Simulation summary

## α-cristobalite SiO2(101) with 4.9 single silanols per nm², reaction O-AlEt2* + N2O → O-AlEt(OEt)* + N2 (oxidant's insertion; following O-H* + AlEt3 → O-AlEt2* + C2H6; the grafted Al is bonded to one O and one OH of the surface), 1.63 nm² cell
transition-state theory on r2SCAN+rVV10 results
remark: not checked against measurements
base-10 logarithm of the forward reaction rate (s⁻¹ per vacant site) for the gaseous reactant at 1 Torr and 100 °C: -13.5
base-10 logarithm of the forward reaction rate (s⁻¹ per vacant site) for the gaseous reactant at 1 Torr and 200 °C: -10.2
base-10 logarithm of the forward reaction rate (s⁻¹ per vacant site) for the gaseous reactant at 1 Torr and 300 °C: -7.9
base-10 logarithm of the forward reaction rate (s⁻¹ per vacant site) for the gaseous reactant at 1 Torr and 400 °C: -6.4
log10 of the rate constant (s⁻¹) for reaction from the adsorbed state at 100 °C: -6.9
log10 of the rate constant (s⁻¹) for reaction from the adsorbed state at 200 °C: -2.9